First-principles data

rev-vdW-DF2 on r2SCAN+rVV10 geometries predicts that one O2 molecule on free-standing monolayer 1H-MoS2 with one Mo vacancy (remark: r2SCAN+rVV10 missed its lab check on the few such cases measured; one such state, which may not be the lowest) has an energy of the dissociated, chemisorbed fragments relative to the free molecule of -1.42 eV. RPBE-D3(0) on r2SCAN+rVV10 geometries gives one He atom on unsupported pristine monolayer MoTe₂ in the 1H phase (remark: r2SCAN+rVV10 missed its lab check on the few such cases measured; partly strain, at r2SCAN+rVV10's lattice constant) a permeation transition-state energy relative to the gas phase of 3.81 eV, a ΔE‡ for passage through the sheet from the physisorption well of 3.84 eV and a barrier Eb from the well in the pore to the highest-energy point of the transit of 0.37 eV. r2SCAN+rVV10 gives a lone O₂ molecule on free-standing graphene with a one-ring nanopore of six missing atoms (remark: r2SCAN+rVV10 missed its lab check on the few such cases measured; one such state, which may not be the lowest) an energy of the dissociated, chemisorbed fragments relative to the free molecule of -8.92 eV.